Calculated properties

PBE+D3(BJ) gives Sc2SeTe2 [R-3m, rhombohedral] an energy of formation of -1.35 eV/atom. DFT-PBEsol gives GeSe2 [Fdd2] a volume of 28.7 Å³/atom.